Simulation summary

The (100) surface of RhPt8Pd2 (space group C2/m) (20.3 Å film) was studied in r²SCAN, where its mean distance to the nearest neighbour equals 2.720 Å, its distance between the film's outermost nuclei equals 19.64 Å and its shortest distance between two atoms equals 2.672 Å.
Within r²SCAN, the (1 1 0) Ta₄Mo₅ surface (space group I4/mmm) (6.8 Å film) is found to have a mean distance to the nearest neighbour of 2.713 Å, a distance between the film's outermost nuclei of 4.399 Å and a shortest distance between two atoms of 2.697 Å.
the (0 0 1) V₁₁Pt surface (space group Immm) (6.2 Å film) was studied in r²SCAN, where its mean distance to the nearest neighbour equals 2.520 Å, its distance between the film's outermost nuclei equals 4.202 Å and its shortest distance between two atoms equals 2.450 Å.
Within r²SCAN, the (0 0 1) TaNiB surface (space group Cmcm) (7.6 Å film) is found to have a mean distance to the nearest neighbour of 2.109 Å, a distance between the film's outermost nuclei of 6.051 Å and a shortest distance between two atoms of 1.766 Å.
the (112̄0) ordered In₀.₂₅Al₀.₇₅P₀.₅Sb₀.₅ surface (space group P3m1) (4.2 Å film) was studied in HSE, where its mean distance to the nearest neighbour equals 2.442 Å, its distance between the film's outermost nuclei equals 2.877 Å and its shortest distance between two atoms equals 2.296 Å.
Within r²SCAN, the (101̄0) MgLaAu₄Zn₂ surface (space group R3̄m) (3.9 Å film) is found to have a mean distance to the nearest neighbour of 2.700 Å, a distance between the film's outermost nuclei of 4.418 Å and a shortest distance between two atoms of 2.603 Å.
Within r²SCAN, the (1 0 0) PtIn₅ surface (space group P2₁/m) (4.2 Å film) is found to have a mean distance to the nearest neighbour of 2.733 Å, a distance between the film's outermost nuclei of 2.786 Å and a shortest distance between two atoms of 2.666 Å.
the (0 0 1) LaFeF₆ surface (space group Fm3̄m) (8.5 Å film) was studied in HSE, where its mean distance to the nearest neighbour equals 1.971 Å, its distance between the film's outermost nuclei equals 8.279 Å and its shortest distance between two atoms equals 1.776 Å.
the (0 1 0) V₃C surface (space group Pnma) (13.1 Å film) was studied in r²SCAN, where its mean distance to the nearest neighbour equals 2.072 Å, its distance between the film's outermost nuclei equals 12.03 Å and its shortest distance between two atoms equals 1.975 Å.
Within HSE, the (100) surface of BeZn3S4 (space group I-42m) (7.8 Å film) is found to have a mean distance to the nearest neighbour of 2.142 Å, a distance between the film's outermost nuclei of 8.292 Å and a shortest distance between two atoms of 2.017 Å.
Within r²SCAN, the (1 0 0) ordered Ga₀.₅Al₀.₅N surface (space group Pca2₁) (5.4 Å film) is found to have a mean distance to the nearest neighbour of 1.807 Å, a distance between the film's outermost nuclei of 3.554 Å and a shortest distance between two atoms of 1.765 Å.
the (1 1 0) Hf₃Zr₂CN₄ surface (space group I4mm) (6.8 Å film) was studied in GGA-PBEsol, where its mean distance to the nearest neighbour equals 2.197 Å, its distance between the film's outermost nuclei equals 4.784 Å and its shortest distance between two atoms equals 2.111 Å.
The (100) surface of Ti4Nb4Rh (space group I4/mmm) (9.6 Å film) was studied in r²SCAN, where its mean distance to the nearest neighbour equals 2.689 Å, its distance between the film's outermost nuclei equals 7.851 Å and its shortest distance between two atoms equals 2.595 Å.
Within r²SCAN, Sn₂Pb₂HgSe₅ (space group Cm) (remark: doubtful: the cells may differ in a second way, such as a distortion that only some of them made, so their differences needn't come from the stated change) is found to have a mean distance to the nearest neighbour of 2.873 Å, a lattice constant a of 14.23 Å, a β of the conventional cell of 117.1 ° and a mean distance from Sn to its 6 nearest neighbours of 3.024 Å.
Within GGA-PBEsol, a (110)-cut slab of NiFe (about 9 Å thick ({100} on the underlying cubic axes), with Cu for the outermost Fe) is found to have a mean distance to the nearest neighbour of 2.432 Å, a height between the outermost atoms of 6.992 Å and a distance from a replaced site to the nearest atom of the rest of the film of 2.478 Å.
the (1 0 0) HfTaAu surface (space group P4/nmm) (8.6 Å film) was studied in r²SCAN, where its mean distance to the nearest neighbour equals 2.770 Å, its distance between the film's outermost nuclei equals 6.915 Å and its shortest distance between two atoms equals 2.698 Å.
Within r²SCAN, the (1 0 0) PdPtGe surface (space group P4/nmm) (9.6 Å film) is found to have a mean distance to the nearest neighbour of 2.443 Å, a distance between the film's outermost nuclei of 7.936 Å and a shortest distance between two atoms of 2.398 Å.
the (112̄0) ordered Ga₀.₅Al₀.₅As₀.₅Sb₀.₅ surface (space group R3m) (10.4 Å film) was studied in r²SCAN, where its mean distance to the nearest neighbour equals 2.516 Å, its distance between the film's outermost nuclei equals 9.325 Å and its shortest distance between two atoms equals 2.409 Å.
Within r²SCAN, the (1 0 0) HfFeP surface (space group Pnma) (15.5 Å film) is found to have a mean distance to the nearest neighbour of 2.359 Å, a distance between the film's outermost nuclei of 14.94 Å and a shortest distance between two atoms of 2.126 Å.
the (0 1 0) Pt₅Cu₇ surface (space group C2/m) (4.0 Å film) was studied in r²SCAN, where its mean distance to the nearest neighbour equals 2.535 Å, its distance between the film's outermost nuclei equals 2.632 Å and its shortest distance between two atoms equals 2.492 Å.
the (101̄1) CaSn₂Bi₂ surface (space group R3̄m) (3.9 Å film) was studied in r²SCAN, where its mean distance to the nearest neighbour equals 2.854 Å, its distance between the film's outermost nuclei equals 3.433 Å and its shortest distance between two atoms equals 2.755 Å.
A (112̄0)-cut slab of LaIrZn (about 11 Å thick, with Ru for the outermost Ir) was studied in GGA-PBEsol, where its mean distance to the nearest neighbour equals 2.611 Å, its height between the outermost atoms equals 8.731 Å and its distance from a replaced site to the nearest atom of the rest of the film equals 2.392 Å.
the (1 0 0) SrO₃ surface (space group Aea2) (17.6 Å film) was studied in HSE, where its mean distance to the nearest neighbour equals 1.696 Å, its distance between the film's outermost nuclei equals 16.45 Å and its shortest distance between two atoms equals 1.419 Å.
The (11-20) surface of BaCaIrGa (space group R3m) (6.5 Å film) was studied in r²SCAN, where its mean distance to the nearest neighbour equals 2.723 Å, its distance between the film's outermost nuclei equals 5.204 Å and its shortest distance between two atoms equals 2.413 Å.